When an ordered AlP$_{0.2}$Sb$_{0.8}$(11$\bar{2}$0) slab [#160] (6.4 Å film) is calculated with LDA, the ionization energy is 5.08 eV.
We ran LDA on a 2D form of BiInTe$_3$ [#11] (1 layer) and found that its ionization energy is 5.35 eV.